| Compound | System | Functional | Remark | Result |
|---|---|---|---|---|
| single ZrS₂ sheet placed on a single polar sheet of CuInP₂Se₆ | cells: √3×√3 on 1×1, rotation: 30°, strained to fit: polar layer, its dipole: away from ZrS₂, its contact side: without Cu | r2SCAN+rVV10 | not checked against measurements | computed bandgap energy 0.72 eV |
| rocksalt-structured AlN with 8.33% of its cation sites taken by B and 8.33% by Gd | stress-free, Al₄₀B₄Gd₄N₄₈ SQS supercell, one configuration | HSE06 on r2SCAN+rVV10 geometries | this method missed its lab check; 4f levels left out | computed bandgap energy (counting any defect levels) 3.94 eV |